Formula & Space group & Case & Theory & Result \\
\hline
trigonal ThNa$_{2}$Sb$_{2}$ & #164 & - & r²SCAN & theoretical E$_{g}$ 1.20 eV \\
V3B3C & Cmcm & - & r²SCAN & magnetic moment per atom 0.00 μB/atom \\
rhombohedral PtSeS & #160 & - & a learned potential, harmonic, on a structure that the potential relaxed and DFT didn't & lowest Γ-point optical phonon frequency from a machine-learned potential (negative if imaginary) 218 cm-1; maximum phonon frequency at Γ from a machine-learned interatomic potential (no NAC) 331 cm-1; minimum phonon frequency over cell-doubling q-points with a machine-learned interatomic potential (negative values denote imaginary frequencies) 23 cm-1; most negative phonon frequency (MLIP, 0 if no imaginary modes) 0 cm-1; upper limit of the phonon spectrum predicted by an ML potential 331 cm-1; mean phonon frequency ⟨ω⟩ (MLIP) 212 cm-1 \\
monoclinic BaNa$_{4}$Te$_{2}$ & #6 & wavelength: 1550, thickness: 10 & r2SCAN+rVV10 & CIE a* 13; b* value 18; chroma C* 22; solar absorptance of a flat surface 66 %; daylight transmittance at a film thickness of 10 nm 91 %; width of the photon-energy interval showing hyperbolic behaviour 0.82 eV \\